According to ωB97M-V/SMD//B3LYP-D4, the first transition state in the aqueous cleavage of the B-N bond of B(NH2)(OH)-NHB(NH2)2 (a cluster model of boron nitride) by HF (3 further explicit waters, etchant at 1 mol/L, associative path; at this point: B-F forms) has a Wiberg bond order (WBO) of the boron–nitrogen bond to the leaving group of 1.08, a charge of the central B in Knizia's intrinsic atomic orbital scheme of 0.85 e, a charge of the departing N atom in the intrinsic atomic orbital basis of -0.84 e and a bond order (Wiberg) of the nascent B–F bond of 0.15.